Computed values

tetragonal ordered In₀.₆Al₀.₄Sb(100) surface (I-4m2, tetragonal), d_slab = 6.8 Å / HSE12s / calculated energy band gap: 0.47 eV
Fr2GeAs2 (Ibam) / HSE06 / calculated energy band gap: 1.26 eV
InAlPSb (P3m1), (11-20) surface, 10.6 Å film / HISS / calculated energy band gap: 1.58 eV
orthorhombic Sc₂HfNiCu₂Al₃ (Amm2, orthorhombic) / HSE06 / calculated energy band gap: 0.00 eV
monoclinic Mn₂GeBr₆ (C2/m, monoclinic) / r²SCAN+rVV10 / calculated energy band gap: 2.52 eV
tetragonal Ti₅RhCo₄(101) surface (P4/mmm, tetragonal), d_slab = 11.5 Å / BEEF-vdW / calculated energy band gap: 0.00 eV
cubic BaMg₃ (Fm-3m, cubic) / N12-SX / calculated energy band gap: 0.00 eV
orthorhombic In₂S₃ (indium sulphide) (Imm2, orthorhombic), (100) facet, d_slab = 11.8 Å / HISS / calculated energy band gap: 3.31 eV; vs measured: bulk In2S3 (β, I41/amd): band gap 2.0 eV (direct)
orthorhombic ordered ZrS₀.₅Se₁.₅ (Pmn2₁, orthorhombic), two-dimensional crystal, number of layers: 2 / HSE06+D3 / calculated energy band gap: 1.17 eV
tetragonal RbLiSe(100) surface (P4/nmm, tetragonal), d_slab = 16.0 Å / GGA-PBEsol / calculated energy band gap: 2.12 eV
monoclinic Ti₅TaN₆(010) surface (C2/m, monoclinic), d_slab = 13.5 Å / SOGGA / calculated energy band gap: 0.00 eV
Cr2AlC (R-3m), (11-20) surface, 5.6 Å film / LDA / calculated energy band gap: 0.00 eV; vs measured: bulk Cr2AlC (MAX phase): band gap 0 eV (metallic, no gap)
monoclinic Ca₂PtAu(010) surface (P2₁/m, monoclinic), d_slab = 8.8 Å / HSE06 / calculated energy band gap: 0.00 eV
orthorhombic Ca₂LaRh(110) surface (Cmcm, orthorhombic), d_slab = 7.5 Å / HSE06 / calculated energy band gap: 0.00 eV
NbW4Mo (Amm2), (010) surface, 7.9 Å film / HSE06 / calculated energy band gap: 0.00 eV
monoclinic ZrSnS₃Se (Cm, monoclinic), two-dimensional crystal, 1-layer / rVV10 (remark: doubtful: the gap is so narrow that the bands may be crossed or inverted) / calculated energy band gap: 0.08 eV
orthorhombic ScZnSn(010) surface (Pnma, orthorhombic), d_slab = 6.4 Å / r²SCAN / calculated energy band gap: 0.00 eV
tetragonal Nb₇Mo (I4/mmm, tetragonal) / HSE06 / calculated energy band gap: 0.00 eV
cubic CsBH₄ (cesium tetrahydroborate) (F-43m, cubic), (001) facet, d_slab = 7.2 Å / HSE06 (remark: doubtful) / calculated energy band gap: 6.61 eV
tetragonal MgAuZn₂(100) surface (I4/mmm, tetragonal), d_slab = 10.1 Å / HSE06 / calculated energy band gap: 0.00 eV
rhombohedral Sc₄RhAu₂Ag(11-20) surface (R-3m, rhombohedral), d_slab = 7.1 Å / HSE06 / calculated energy band gap: 0.00 eV
Fe2CoNi3 (Cmmm) / HSE06 / calculated energy band gap: 0.00 eV
GdCuGa3 (I4mm), (100) surface, 6.1 Å film / GGA-PBEsol / calculated energy band gap: 0.00 eV
Hf₂Ta₃, slab model of the (001) surface, ≈9-Å-thick layer, film plane {433} in the underlying cubic frame / vdW-DF3-opt1 / calculated energy band gap: 0.00 eV
rhombohedral CdCN₂ (cadmium carbodiimide) (R-3m, rhombohedral) / GGA-PBEsol / calculated energy band gap: 2.28 eV
monoclinic Y₂OsNiGe₄ (Pm, monoclinic) / GGA-PBEsol / calculated energy band gap: 0.00 eV
monoclinic ordered MoS₁.₂₅Se₀.₅Te₀.₂₅ (Pm, monoclinic) / vdW-DF-cx / calculated energy band gap: 0.92 eV
HfNbS2Te2 (P2/m), sheet, 1 layer / HSE06+D3(BJ) / calculated energy band gap: 0.00 eV
orthorhombic YBiO₂Se (Cmcm, orthorhombic) / LDA / calculated energy band gap: 1.34 eV
CrAl₂, slab model of the (001) surface, slab thickness of about 12 Å / r²SCAN / calculated energy band gap: 0.00 eV
hexagonal InSn(11-20) surface (P-6m2, hexagonal), d_slab = 19.4 Å / HSE12 / calculated energy band gap: 0.00 eV; vs measured: bulk InSn (phase not stated): band gap 0 eV (a metal, no gap)
tetragonal Mg₄YPt₅(101) surface (P4/mmm, tetragonal), d_slab = 9.8 Å / mBEEF / calculated energy band gap: 0.00 eV